r2SCAN+rVV10 gives CsK<sub>2</sub>OsBr<sub>8</sub> [No. 10] an electric field gradient V<sub>zz</sub> at Os of 35.6 ×10²¹ V/m², a (V<sub>xx</sub> − V<sub>yy</sub>)/V<sub>zz</sub> at the Os site of 0.08, an absolute value of the nuclear quadrupole coupling constant of osmium of 739 MHz and a highest Os NQR frequency of 370 MHz.
r2SCAN gives Sc<sub>4</sub>PtIn<sub>3</sub> [No. 123] an electric field gradient V<sub>zz</sub> at Pt of 5.95 ×10²¹ V/m² and a (V<sub>xx</sub> − V<sub>yy</sub>)/V<sub>zz</sub> at the Pt site of 0.00.